DFT results

Q: What does r2SCAN give for PdIn2Te3 in R-3m, No. 166?
A: The D_calc is 7.31 g/cc, the formation energy ΔE_cp relative to the most competing phases is 155 meV per atom, the crystal binding energy relative to isolated atoms is 2.92 eV atom⁻¹ and the DOS at E_F is 0.50 per eV per atom.